Computed values

| crystal | symmetry | functional | remark | result |
|---|---|---|---|---|
| Pt3TiTa4 | Cmmm | GAM | - | volume 16.8 A^3/atom |
| CoZrGe | P63/mmc | PBEsol | without LO-TO splitting | ω_max(Γ) 288 cm⁻¹ |